Calculated properties

With HSE06, we obtain for rhombohedral SrMg₂Sb₂O₈ (space group R-3) (+0.75% biaxial strain in the (0001) plane) a lattice constant a of 5.216 Å, a lattice constant c of 22.69 Å, a density of 4.731 g/cm³, a mean distance to the nearest neighbour of 1.994 Å, a shortest distance from O to its first shell of neighbours of 1.850 Å and a longest distance from O to its first shell of neighbours of 2.085 Å. With r²SCAN, we obtain for tetragonal Pd₃Ni₃GeSi₅ (space group P4mm) a lattice constant a of 3.275 Å, a lattice constant c of 14.64 Å, a density of 7.491 g/cm³ and a mean distance to the nearest neighbour of 2.360 Å.